With r2SCAN, we obtain for an In atom (bonded to 5 O; 2.56 Å from the defect) at interstitial H (charge +1; as a hydroxyl; nearest metals Ga at 2.6 Å, In at 2.6 Å, Zn at 2.6 Å, Zn at 2.9 Å and Ga at 3.2 Å) in amorphous form of InGaZnO4 (remark: such values missed their lab check, which had only other elements; a learned potential made the glass; includes a lasting rearrangement of the glass) a quadrupole coupling constant C_Q of ¹¹⁵In of 193 MHz and an EFG asymmetry parameter η of 0.54.
Calculations on an In atom (bonded to 5 O at 2.02 to 2.33 Å) in amorphous multicomponent oxide with In, Ga and Zn cations in a mole ratio of 4:2:3 (defect-free, quenched sample 3) with r2SCAN (remark: such values missed their lab check, which had only other elements; a learned potential made the glass) yield a quadrupole coupling constant C_Q of ¹¹⁵In of 193 MHz and an EFG asymmetry parameter η of 0.40.
Calculations on an In atom (bonded to 5 O and 1 H; to 5 O without the defect; 2.33 Å from the defect) at interstitial H (charge -1; as H on metal; nearest metals In at 1.9 Å, In at 2.3 Å, Zn at 2.6 Å, Zn at 2.9 Å and In at 3.2 Å) in non-crystalline In-Zn oxide of metal composition In:Zn = 5:1 with HSE06 on r2SCAN geometries (remark: such values missed their lab check, which had only other elements; a learned potential made the glass; usually not the lowest form at this charge) yield a quadrupole coupling constant C_Q of ¹¹⁵In of -246 MHz.